DFT results

crystal; space group; case; method; superconducting temperature with 0.05 holes per atom [K]; superconducting temperature by anisotropic theory with 0.05 holes per atom [K]; electron-phonon coupling λ with 0.05 holes per atom; logarithmic mean energy of the phonons that couple with 0.05 holes per atom [meV]
ZnP2; Pna21; carriers: holes, per-atom: 0.05; DFT (PBEsol); 7.9; 8.1; 0.70; 21.2